r²SCAN run on Bi2CaO5 (Pbca) finished: occupation n_6s per Bi atom = 1.4, VBM-referenced center of mass of the occupied Bi 6s partial DOS = -8.63 eV, occupation n_6p per Bi atom = 1.3, VBM-referenced center of mass of the occupied Bi 6p partial DOS = -3.63 eV, occupation n_2p per O atom = 5.0, VBM-referenced center of mass of the occupied O 2p partial DOS = -2.17 eV